First-principles data

compound; case; theory; remark; result
gas-phase dissociative electron attachment e⁻ + c-Si6H12 → H11Si6⁻ (SMILES [SiH]1[SiH2][SiH2][SiH2][SiH2][SiH2]1) + H; parent molecule: cyclohexasilane; PBE0-D3(BJ)//ωB97X-D3(BJ); not checked against measurements; thermodynamic threshold (T = 0 K) 1.09 eV
Ni(111) with adsorbed Al(CH3); -; r2SCAN+rVV10//rev-vdW-DF2; the same calculation in rev-vdW-DF2 missed its lab check; formation energy relative to Al(s), CH4(g) and H2(g) -0.79 eV
pair of neutral Li and F atoms in vacuum; vs. E_cm, classical scattering on the repulsive part of V(r), lowest state found; scalar-relativistic r2SCAN; not checked against measurements; "elastic momentum-transfer cross section Q_m at 100 eV 0.961 Å²; elastic momentum-transfer cross section Q_m at 300 eV 0.392 Å²; elastic momentum-transfer cross section Q_m at 1000 eV 0.135 Å²; elastic momentum-transfer cross section Q_m at 3000 eV 0.0403 Å²"
one H substituting for O in amorphous In-Ga-Zn oxide (In:Ga:Zn = 4:2:3); -1 charge state, H coordinated by three In (1.79, 2.13, 2.30 Å) and 2.56 Å from the closest O; r2SCAN; "a learned potential made the glass; this method's wavenumbers just missed their lab check"; "ω_max of H (harmonic) 1602 cm⁻¹; net Bader charge of H -0.47 e"
gas-phase dissociation Ti(OMe)3(SMe)⁻ → Ti(OMe)2(SMe) + OCH3⁻; -; ωB97M-V//ωB97X-D3(BJ); not checked against measurements; energy change on dissociation at 0 K 3.49 eV
CH3Cl on α-cristobalite SiO2(101) with 4.9 single silanols per nm²; coverage 0.61 × 10¹⁴ cm⁻², molecular state; ωB97M-V//r2SCAN+rVV10; the same calculation in r2SCAN+rVV10 missed its lab check; adsorption energy, defined as E(adsorbate/surface) − E(surface) − E(free adsorbate) -0.39 eV
a-InGaZnO (In:Ga:Zn = 2:1:1); "In atom (neighbours O at 2.04, 2.14, 2.23 and 2.31 Å; H at 1.86 Å; nearest metal In at 3.13 Å; 1.86 Å from the defect) at an O vacancy holding two H (charge 0; as two H on metals; the missing O was bonded to 3 In and 1 Zn; nearest metals In at 2.0 Å, In at 2.2 Å, In at 2.3 Å, Zn at 3.1 Å and Ga at 3.6 Å)"; LAK ΔSCF on r2SCAN geometries; "not checked against measurements; a learned potential made the glass"; In 3d binding energy relative to the average for indium in the defect-free film 0.32 eV
gas-phase DEA reaction NbOBr2 + e⁻ → NbOBr + Br⁻; -; r2SCAN-D4//ωB97X-D3(BJ); not checked against measurements; thermodynamic threshold (T = 0 K) 0.94 eV
pair of neutral Zr and Pb atoms in vacuum; lowest electronic state located, positive if the negative end points away from Pb; scalar-relativistic r2SCAN; -; "dipole moment function μ(R) at R = 0.35 Å -3.21 D; dipole moment function μ(R) at R = 0.4 Å -3.88 D; dipole moment function μ(R) at R = 0.45 Å -1.59 D; dipole moment function μ(R) at R = 0.5 Å -2.46 D; dipole moment function μ(R) at R = 0.6 Å -5.02 D; dipole moment function μ(R) at R = 0.7 Å -5.51 D"
polar orthorhombic (Pca21) ZrO2 with Er on 6.25% of the cation sites and compensating vacancies on 1.56% of the O sites; (001) layer biaxially strained by 0%, one Zr30Er2O63 quasirandom cell, no configurational averaging; r2SCAN+rVV10; -; "mean Born effective charge on Er atoms 3.94 e; mean Born effective charge on Zr atoms 5.34 e; mean Born effective charge on O atoms -2.67 e"
fluorine-passivated Si(100)-2×1 surface with one fluorine atom on each dimer atom; "etch step (*Ge)(*Si)SiF2 + F2(g) → (*Ge)SiF3 + *SiF (F2 breaking the Si-Si back bond; once the site has reacted with 1 F2; Ge in place of one of the site's Si neighbours), simulation box with 1.18 nm² in-plane area"; RPBE//r2SCAN+rVV10; not checked against measurements; "energy of the product state with respect to the non-interacting reactants -6.32 eV; energy of reaction from isolated reactants to product at the most favorable site sampled -6.74 eV"
one platinum atom incorporated on the silicon sublattice in the outermost plane of the silicon-terminated (10-12) face of TaSi2; -; rev-vdW-DF2; this method missed its lab check on pure metals; "substitutional formation energy E_form (Pt supplied by solid platinum, Si removed to solid silicon) 0.79 eV; energy change on moving the impurity to this site from an equivalent site 4.2 Å below the surface -0.12 eV"
amorphous GaF3 model; reaction GaCl2* + F* → Ga vacancy + GaFCl2(g) at a top Ga atom (originally bonded to 5 F), periodic surface cell, 1.39 nm² in area; ωB97M-V//r2SCAN+rVV10; "not checked against measurements; a state may be metastable; one site of one small amorphous model"; etch product desorption energy 2.67 eV
gaseous CH2ClBr; name: bromochloromethane; r2SCAN-D4//ωB97X-D3(BJ); this method's mean absolute error is over its lab check's limit; vertical ionization energy 10.37 eV
the gas-phase reaction TeH(OEt) → TeH + OEt; -; PBE0-D3(BJ); -; "reactant Te-O distance to the leaving group 1.955 angstrom; total Wiberg-Mayer bond index to the leaving ligand 0.82; relaxed force constant of the cleaved bond, before cleavage 320 N/m; Bader charge of the leaving ligand in the reactant -0.55 e; bond snapping energy (electronic, unrelaxed fragments) 235 kJ/mol"
sapphire (Al2O3); point defect O_i, charge +1, spin 1/2, about C1 symmetry, nucleus: O with 1 O at 1.33 Å and 1 Al at 1.76 Å, part of the defect and with the most spin; DD-PBE0 on HSE06 geometries; -; "a_iso(¹⁷O) -48.4 MHz; anisotropic ¹⁷O hyperfine coupling constant b (A∥ = a + 2b) -111 MHz; nuclear quadrupole coupling constant of ¹⁷O 16.6 MHz; spin-up minus spin-down electron count in the atom's Voronoi cell 0.601 electrons"